Computed values

Within HSE06, Hf3Ni3Sb4 [I-43d, #220] is found to have a calculated Eg^dir of 0.99 eV.
Within r2SCAN+rVV10, 3R-Gd2CBr2 is found to have a calculated Eg^dir of 0.61 eV.
Ga3IrSe3 [Pmn21, #31] was studied in HSE06, where its calculated Eg^dir equals 1.96 eV.
Within r2SCAN, Cs2Sr8S9 [R-3m, #166] is found to have a calculated Eg^dir of 1.25 eV.
Within HSE06, Hg3S2I2 [R-3m, #166] is found to have a calculated Eg^dir of 2.91 eV.
Within HSE06, Rb2PtBr4 [P4/mmm, #123] is found to have a calculated Eg^dir of 2.92 eV.
Within r2SCAN+rVV10, CuZrF6 [I4/m] is found to have a calculated Eg^dir of 1.04 eV.
K2PbSnTe4 [I-42m, #121] was studied in HSE06, where its calculated Eg^dir equals 1.82 eV.
KLa3GeS3 [R3m, #160] was studied in HSE06, where its calculated Eg^dir equals 0.30 eV.
In experiments on ZrSiO4 (I41/amd), the density is 4500 kg/m³ (zircon). Within PBE0, zircon-type ZrSiO4 is found to have a calculated Eg^dir of 7.56 eV and a crystal density of 4.66 g cm⁻³.
Experimentally, La2S3 (γ, Th3P4-defect structure, I-43d) has an optical gap of 2.8 eV. alpha-dilanthanum trisulfide was studied in HSE06, where its calculated Eg^dir equals 1.73 eV.
LiMn2Zn2P3 [Imm2] was studied in HSE06, where its calculated Eg^dir equals 1.65 eV.
When NaMnF3 (Pnma) is measured, the density is 3.508 g/cm³ (X-ray density). sodium trifluoromanganate (NaMnF3) [P1, #1] was studied in HSE06, where its calculated Eg^dir equals 4.34 eV and its crystal density equals 3.33 g cm⁻³.
Within HSE06, PdGa2I8 [C2/m, #12] is found to have a calculated Eg^dir of 2.05 eV.
LuAl2SbTe6 [Pm, #6] was studied in HSE06, where its calculated Eg^dir equals 1.30 eV.
TlLu3Sc4O12 [Pm, #6] was studied in HSE06, where its calculated Eg^dir equals 3.90 eV and its crystal density equals 7.59 g cm⁻³.
BiAuS2 [P3121, #152] was studied in HSE06, where its calculated Eg^dir equals 1.61 eV.
NaYZrS4 [Imma, #74] was studied in HSE06, where its calculated Eg^dir equals 2.14 eV.
Measurements on Rb3Bi2Br9 (orthorhombic, Pnma) find a band gap of 2.62 eV. Within HSE06, Rb3Bi2Br9 [P1] is found to have a calculated Eg^dir of 4.13 eV.
Ba2TiOF6 [Cc] was studied in HSE06, where its calculated Eg^dir equals 6.01 eV, its crystal density equals 4.81 g cm⁻³ and its energy above the convex hull of competing phases equals 11 meV per atom.
Rb3Bi2Cl9 [P321, #150] was studied in HSE06, where its calculated Eg^dir equals 3.95 eV.
Pt4Se3Cl2 [Pmmm, #47] was studied in HSE06, where its calculated Eg^dir equals 1.38 eV.
FeBrF2 [P4/nmm, #129] was studied in r2SCAN+rVV10, where its calculated Eg^dir equals 1.53 eV.
Within HSE06, ordered Cs0.5Rb0.5Te [P-6m2, #187] is found to have a calculated Eg^dir of 1.73 eV.
Within HSE06, NaCu2InI6 [C2/m] is found to have a calculated Eg^dir of 0.84 eV.
Within HSE06, BaAg2GeS4 [I-42m] is found to have a calculated Eg^dir of 2.16 eV.
Within HSE06, K2P2S6 [Immm, #71] is found to have a calculated Eg^dir of 2.65 eV.
NdBiOSe2 [P4/nmm, #129] was studied in HSE06 (remark: 4f levels left out), where its calculated Eg^dir equals 1.00 eV.
gallaborane (GaH2(BH4)) [P21, #4] was studied in r2SCAN+D4, where its calculated Eg^dir equals 5.48 eV.
Within HSE06, LiCrSe [P4/nmm, #129] is found to have a calculated Eg^dir of 0.89 eV.
In the lab, PbSnF4 (fluorite, Fm-3m) shows a band gap of 3.5 eV (quenched to room temperature). Within PBE, tetragonal lead tin tetrafluoride is found to have a calculated Eg^dir of 3.56 eV.
Within r2SCAN+U, lithium iron dioxide (LiFeO2) [Pnnm, #58] is found to have a calculated Eg^dir of 1.77 eV.